Co3Pd (P4/nmm) was studied in r2SCAN, where its volume equals 11.9 Å³ per atom. Within r2SCAN, Pb7PdCr8O32 (P1) is found to have a volume of 14.9 Å³ per atom.